Computed values

We ran PBEsol on A15 Ta (remark: doubtful: it includes the strain energy of another functional's geometry) and found that its structural energy difference ΔE relative to the bcc phase is 45.33 meV per atom.
When fcc Ti is calculated with SevenNet-l3i5 (machine-learned potential), the structural energy difference ΔE relative to the bcc phase is -0.55 meV per atom.